Computed values

* rutile-type ZrO₂: GGA-PBEsol calculated band-gap energy 3.59 eV [experiment: ZrO2 (phase not stated): band gap = 5.8 eV]
* HgSe [Pnma], carriers: electrons: HSE effective mass m* of electrons along the axis of smallest mass from the HSE06 hybrid functional 0.17 m0, largest principal electron effective mass (HSE06) 0.98 m0, assured HSE06 electron DOS effective mass 0.96 m0, electron Fermi-surface complexity factor calculated with the HSE06 hybrid functional 6.1, assured electron complexity factor (HSE06) 6.1, smallest HSE06-calculated vertical energy difference between the electron band and the next band near the CB edge 0.00 eV